Calculated properties

compound; space group; theory; remark; bulk over shear modulus; longitudinal sound speed [km/s]; transverse sound speed [km/s]; mean sound speed [km/s]; Debye temperature [K]; minimum lattice thermal conductivity [W/(m K)]
Hf5C4N; Immm, orthorhombic; DFT-r2SCAN; metallic, and in good metals electrons carry most of the heat; 1.23; 6.40; 3.99; 4.40; 567; 1.5
Hf6ZnIn; P4/mmm; DFT-r2SCAN; metallic, and in good metals electrons carry most of the heat; 1.80; 3.89; 2.20; 2.45; 266; 0.61
K2SnO3; Pnma, orthorhombic; DFT-r2SCAN; -; 2.12; 4.67; 2.51; 2.80; 322; 0.80
NH4HCO3; Pccn; r2SCAN+rVV10; -; 3.37; 4.59; 2.12; 2.38; 355; 1.2
InTe3; Cmcm, orthorhombic; r2SCAN+rVV10; metallic, and in good metals electrons carry most of the heat; 2.71; 2.96; 1.47; 1.65; 157; 0.33
ordered Ga0.5Al0.5As0.5P0.5; R3m, rhombohedral; DFT-r2SCAN; -; 1.61; 6.15; 3.58; 3.98; 425; 0.96
TmNiO3 perovskite; P21/c, monoclinic; r2SCAN+U; -; 2.17; 6.06; 3.24; 3.62; 496; 1.5
LaRhIr2B; P4/mmm, tetragonal; DFT-r2SCAN; metallic, and in good metals electrons carry most of the heat; 2.66; 4.71; 2.36; 2.64; 314; 0.84
BiCoSe; P213; DFT-r2SCAN; -; 1.42; 4.42; 2.66; 2.94; 327; 0.75
Sr12Ag6Al; Im-3, cubic; DFT-r2SCAN; metallic, and in good metals electrons carry most of the heat; 2.14; 2.85; 1.53; 1.71; 152; 0.30
RbMnP2O7; P21/c, monoclinic; r2SCAN+U; -; 1.57; 5.53; 3.25; 3.60; 447; 1.2
K2CoF6; Fm-3m, cubic; r2SCAN+U; -; 2.10; 3.57; 1.93; 2.15; 262; 0.69